{"compound": "In2Ga3P5", "space_group": "Imm2", "method": "WC", "calculated smallest direct gap [eV]": 0.808, "measured": "Ga0.6In0.4P (alloy, F-43m): band gap = 1.85 eV (approximate, 30-35 nm film made by In ion implantation into GaP(111) and annealing)"}
{"compound": "Ga2AlP2As", "space_group": "P3m1", "system": "Pb substituting for Ga (next to 1 As and 3 P), 1 in 8", "method": "PBE+D3(BJ)", "remark": "doubtful: the moment doesn't fit the electron count, so bands are partly filled on this k-mesh", "net spin moment of the cell [μB]": 0.523, "largest spin moment on one atom [μB]": 0.057}
{"compound": "ordered Ga₀.₅Al₀.₅As₀.₅Sb₀.₅", "space_group": "P3m1, No. 156", "system": "(112̄0) surface plane, 8.4 Å thick film", "method": "DFT (r2SCAN)", "electron affinity [eV]": 3.93}
{"compound": "CaMgCr4O8", "space_group": "F-43m", "method": "DFT-PBEsol", "remark": "not the ground state", "volume [Å³ per atom]": 11.0}
{"compound": "Sn5S7Se3", "system": "sheet", "method": "DFT-PBE", "remark": "doubtful", "ionization potential [eV]": 6.34}
{"compound": "GaTe", "space_group": "R3m", "system": "sheet, 2 layers", "method": "rSCAN", "ionization potential [eV]": 5.19, "measured": "GaTe (C2/m): ionisation energy = 4.95 eV"}
{"compound": "B19 MoIr", "system": "(100) surface plane, 6.7 Å thick film", "method": "DFT-PBE", "work function [eV]": 4.90}
{"compound": "intermetallic RuNiAl₂", "space_group": "P4/mmm, No. 123", "system": "(110) surface plane, 10.5 Å thick film", "method": "DFT-PBEsol", "density of states within about 0.2 eV of the Fermi level [states/eV per atom]": 0.538}